Computed values

At the r2SCAN+rVV10 level, orthorhombic In2MgSr(010) surface (Cmcm) shows a work function of 3.1 eV.
At the HSE level, rhombohedral Ge3Ir2Te3 (R-3) shows a theoretical min. direct gap of 1.25 eV.
At the r2SCAN+rVV10 level, L10 PdPt (P4/mmm) (remark: the magnetic order is undecided) shows a maximum on-site magnetic moment of 0.22 μB, a Js of 0.17 T, a spin polarization ratio at the Fermi energy (absolute value) of 14 % and a min(E_non-FM) − EFM of 1 meV per magnetic atom.
At the HSE level, tetragonal CdCuAgGeSe4 (I-4) shows a theoretical min. direct gap of 0.78 eV.